Calculated properties

| Compound | Space group | System | Method | Remark | Result |
|---|---|---|---|---|---|
| intermetallic HfZrAuAg | P4mm | - | LDA | doubtful: it includes the strain energy of another functional's geometry | energy of formation -0.37 eV/atom |
| (100) intermetallic CaTaIr surface | P4/nmm | 8.9 Å thick | r²SCAN | - | mean distance to the nearest neighbour 2.715 Å; distance between the film's outermost nuclei 6.648 Å; shortest distance between two atoms 2.425 Å |
| In₂MnZr₂S₆ (indium manganese zirconium sulfide) | C2/m | (010)-oriented surface, 5.4 Å thick | SevenNet-0 (machine-learned potential) | not the ground state | surface energy 0.84 J/m2 |
| MnAlB | C2/m | neutral H interstitial, 36-atom cell, from the pure elements | LDA | doubtful: it includes the strain energy of another functional's geometry | defect formation energy 0.05 eV |
| (110) Sc₄GeO₈ surface | C2/m | 8.9 Å thick | r²SCAN | - | electron affinity 1.56 eV |
| Co4B6O13 | I-43m | neutral B vacancy, 46-atom cell | GGA-PBEsol | not the ground state | computed gap between filled and empty levels 0.000 eV |
| Hf3MnIr2 | P4/mmm | - | HSE03 | - | computed band gap 0.00 eV |
| Na₃Sr₃AsPSb | P-6 | - | MACE-MPA-0+D3(BJ) (machine-learned potential) | - | transverse speed of sound in a polycrystal 2.610 km/s; elastic Debye temperature 287.5 K |